Computed values

Au7Pd (space group Cmmm) by DFT (PBEsol) -> lattice parameter a 5.781 Å, unit-cell edge length b 16.15 Å, lattice parameter c 2.900 Å, D_calc 18.22 g/cm³, ⟨dNN⟩ 2.854 Å, min. Au–1NN distance 2.838 Å
PtSn3S7Se (space group R3m), under uniaxial strain of +0.5% in the [0001] direction by DFT (PBEsol) -> lattice parameter a 7.378 Å, lattice parameter c 17.62 Å, D_calc 5.124 g/cm³, ⟨dNN⟩ 2.474 Å, min. Pt–1NN distance 2.385 Å, distance from platinum to the furthest atom in its first coordination sphere 2.389 Å